Q: What does GGA-PBEsol give for a neutral S-on-Se antisite in Pb2SSe [P3m1] (36-atom cell, from the pure elements)?
A: The E_form is -0.12 eV.

Q: What does GGA-PBEsol give for the neutral point defect V_O (next to 2 Nb) in tetragonal K₂TaNbO₆ [P4/mmm] (40-site supercell, all Δμ = 0 relative to the elemental phases) (remark: doubtful: it includes the strain energy of another functional's geometry)?
A: The E_form is 4.91 eV.

Task: estimate the r2SCAN meta-GGA result for the neutral point defect V_Y (site 3 of 3) in monoclinic Y₆InAlN₈ [C2/m] (32-site supercell, all Δμ = 0 relative to the elemental phases) (remark: doubtful: it includes the strain energy of another functional's geometry).
Answer: E_form 8.93 eV

Task: estimate the LAK result for the neutral point defect Cuᵢ in B3 MgTe (supercell size: 32 atoms, chemical potential limit: Mg-rich) (remark: doubtful: it includes the strain energy of another functional's geometry).
Answer: E_form 2.84 eV